DFT results

Crystal	Space group	Functional	Result
C$_{14}$H$_{10}$O$_5$	P$\bar{1}$	r2SCAN+rVV10	electron density of states mass 4.3 m_e; effective density of conduction states at 300 K 2.2e+20 per cm³; distance to the next conduction band 0.06 eV; hole mass 6.0 m_e; hole density of states mass 7.8 m_e; effective density of valence states at 300 K 5.4e+20 per cm³
C$_6$H$_8$B$_2$O$_4$	P$\bar{1}$	r2SCAN+rVV10	hole mass (at 7° from a) 0.74 m_e; hole mass (at 7° from b) 2.4 m_e
calcite-type SrCO$_3$	-	HSE06	calculated least direct gap 6.69 eV; calculated band gap with spin-orbit coupling 6.56 eV
Mg$_4$PdGa$_2$	Cmmm	r2SCAN	bulk modulus 64 GPa